{"compound": "substrate-free ZrO2 film with a thickness of 5 cation layers, cut parallel to the (110) plane of the polar Pca21 crystal", "system": "uncapped clean surfaces, c-axis polar", "method": "LDA on r²SCAN+rVV10 geometries", "remark": "not checked against measurements", "specific surface energy (mean of both faces) [J/m2]": 1.9, "relative energy ΔE referenced to monoclinic P21/c bulk [meV per cation]": 905.2, "polymorph energy of the bulk from which the slab was cut, measured from the monoclinic (P21/c) bulk [meV per cation]": 40.1, "abs(E_vac(top face) − E_vac(bottom face)) [eV]": 0.12}
{"compound": "isolated slab with 8 metal-atom layers built from bulk P21/c HfO2 in the (110) orientation", "system": "no adsorbates", "method": "LDA on r²SCAN+rVV10 geometries", "remark": "not checked against measurements", "specific surface energy (mean of both faces) [J/m2]": 1.7, "relative energy ΔE referenced to monoclinic P21/c bulk [meV per cation]": 507.9, "abs(E_vac(top face) − E_vac(bottom face)) [eV]": 0.00}
{"compound": "a free-standing (100) film of 6 cation layers cut from polar orthorhombic (Pca21) Hf0.5Zr0.5O2", "system": "polar axis c, Hf and Zr in alternate planes, with 1 × (O added as a peroxide) on each face per 26 Å² cell", "method": "one-shot HSE06 on r²SCAN+rVV10 orbitals and geometries", "remark": "not checked against measurements", "specific surface energy (mean of both faces, relative to the crystal and free O2 at 0 K) [J/m2]": 1.6, "relative energy ΔE taking the bulk m-phase (P21/c) and isolated O2 at 0 K as zero [meV per cation]": 493.6, "polymorph energy of the bulk from which the slab was cut, measured from the monoclinic (P21/c) bulk [meV per cation]": 66.1, "energy of the peroxide-bearing film minus that of the bare film and the O2 consumed, per added O [eV]": 0.254, "ionisation energy change ΔIE from the bare film (bulk band-edge reference, two-face average) [eV]": -0.15}